Calculated properties

With hybrid DFT (HSE06), we obtain for Heusler DyPd2Sn a net spin moment of 1.3 μ_B/atom.

Calculations on Al4 Cr1 Hf1(001) (Pmma, no. 51) (13.1 Å film) with DFT (r2SCAN) yield a net spin moment of 0.5 μ_B/atom.

Calculations on Co2 Ni9 Pt1 (P-3m1, no. 164) with DFT (PBEsol) yield a net spin moment of 0.8 μ_B/atom.

Calculations on MnPt5 (C2/m) with OFR2 (remark: not the ground state) yield a net spin moment of 0.7 μ_B/atom.

Calculations on Np2 Se5(001) (P4_2/nmc, no. 137) (15.5 Å film) with rVV10 (remark: doubtful: the k-mesh, or the interpolation on it, may be too coarse) yield a net spin moment of 0.9 μ_B/atom.

Calculations on Co4 P2 Zr1(001) (P4_2/mnm, no. 136) (3.5 Å film) with DFT (r2SCAN) yield a net spin moment of 0.9 μ_B/atom.

With hybrid DFT (HSE06), we obtain for Al1 Fe2 (I4/mmm, no. 139) a net spin moment of 1.8 μ_B/atom.

With DFT (r2SCAN), we obtain for Fe1 O1 Se1(010) (P2_1/c, no. 14) (5.2 Å film) a net spin moment of 1.0 μ_B/atom.

With DFT (r2SCAN), we obtain for Fe1 Ir1 La1 Si2(100) (I-4m2, no. 119) (10.2 Å film) (remark: doubtful) a net spin moment of 0.3 μ_B/atom.

With DFT (LDA), we obtain for Ni2 Sn1 U2 (P4/mbm, no. 127) a net spin moment of 0.3 μ_B/atom.

With DFT (PBEsol), we obtain for lanthanum ferrite(11-20) (R-3c, no. 167) (10.9 Å film) a net spin moment of 0.7 μ_B/atom.

With DFT (r2SCAN), we obtain for Co8 Mn4 Pb3 Sb1 (Pm-3m, no. 221) a net spin moment of 1.4 μ_B/atom.

Calculations on a (001)-oriented slab of As1 Mn1 Se1 (about 8 Å thick (on the ordered crystal's own axes), with Bi for the outermost As) with DFT (PBEsol) yield a net spin moment of 0.7 μ_B/atom.

With HSE12, we obtain for a (10-10)-oriented slab of Ni1 Zn3 Zr2 (about 9 Å thick (on the ordered crystal's own axes), with Li for the outermost Zn) a net spin moment of 0.4 μ_B/atom.

With hybrid DFT (HSE06), we obtain for the (010) surface of Ga2MnWO8 (Cmmm) (10.0 Å film) a net spin moment of 0.2 μ_B/atom.

With DFT (PBEsol), we obtain for Cr2 O6 Re1(001) (P4_2/mnm, no. 136) (9.0 Å film) a net spin moment of 0.6 μ_B/atom.

Calculations on dittmarite-type KH2MnPO5(100) (11.3 Å film) with DFT (r2SCAN) (remark: not the ground state) yield a net spin moment of 0.5 μ_B/atom.

With HSEsol, we obtain for a two-dimensional (2D) nanosheet of Cl6 Cr1 Ti1 a net spin moment of 0.5 μ_B/atom.

With DFT (LDA), we obtain for RbFeS2 (C2/c) a net spin moment of 0.2 μ_B/atom.

With HSEsol, we obtain for FeCo3Pd2 (P-3m1) a net spin moment of 1.6 μ_B/atom.

With DFT (PBEsol), we obtain for Al1 Cr1 Fe2(110) (P4/mmm, no. 123) (5.9 Å film) (remark: doubtful) a net spin moment of 0.1 μ_B/atom.

With hybrid DFT (HSE06), we obtain for Ba1 Ca1 Fe1 N2(010) (C2/m, no. 12) (4.9 Å film) (remark: not the ground state) a net spin moment of 0.6 μ_B/atom.

With DFT (PBEsol), we obtain for CdGdPd2 (Fm-3m) a net spin moment of 1.8 μ_B/atom.

Calculations on Fe2NiSn3 (Cmmm) with hybrid DFT (HSE06) (remark: doubtful: the cell isn't fully relaxed) yield a net spin moment of 0.9 μ_B/atom.

Calculations on Co1 Cu3(010) (C2/m, no. 12) (4.9 Å film) with DFT (PBEsol) yield a net spin moment of 0.4 μ_B/atom.

Calculations on Cr1 Na3 O4 (I-42m, no. 121) with r2SCAN+rVV10 yield a net spin moment of 0.1 μ_B/atom.

With BEEF-vdW, we obtain for Co1 Ni4 Pd1 (C2/m, no. 12) a net spin moment of 0.8 μ_B/atom.

With DFT (PBEsol), we obtain for C5 Ca4 Fe1 Mn1 Ni1 (Cm, no. 8) a net spin moment of 0.2 μ_B/atom.

With DFT (r2SCAN), we obtain for As2 Ba1 Fe1 Rh1(100) (I-4m2, no. 119) (6.0 Å film) a net spin moment of 0.5 μ_B/atom.

Calculations on corundum-type vanadium sesquioxide(10-11) (R-3c, no. 167) (6.0 Å film) with HISS yield a net spin moment of 0.8 μ_B/atom.

With r2SCAN+rVV10, we obtain for Co1 Ni4 Rh2 Ru5 (Cm, no. 8) a net spin moment of 0.5 μ_B/atom.

With hybrid DFT (HSE06), we obtain for Ga2 Ti2 Y1 (I4/mmm, no. 139) a net spin moment of 0.5 μ_B/atom.